Simulation summary

clean (110) surface of tungsten, surface W atom (bonded to 10 W, and to 3 C and N of the adsorbate; level with the adsorbate-free surface's top heavy atom) beside intact adsorbed benzotriazole, adsorbate coverage of 0.88 per nm² | r2SCAN ΔSCF on r2SCAN+rVV10 geometries (remark: its lab check passed, but had no case like this) | W 4f7/2 binding energy (referenced to the Fermi level, calibrated to one measured line) 31.33 eV | W 4f7/2 chemical shift referenced to the substrate's own W 4f7/2 line -0.06 eV | initial-state term of ΔEB(W 4f7/2) relative to the substrate line 0.04 eV | screening component of the substrate-referenced tungsten 4f7/2 binding-energy shift -0.10 eV